* rhombohedral HgMnF₆ (#148), V_Hg (q = 0), supercell size: 32 atoms: HSE06 calculated largest energy gap near the Fermi level 3.214 eV, calculated electronic gap between occupied and empty levels 0.022 eV, net magnetic moment of the simulation cell (spin only) 10 Bohr magnetons, maximum site-projected spin moment 2.673 Bohr magnetons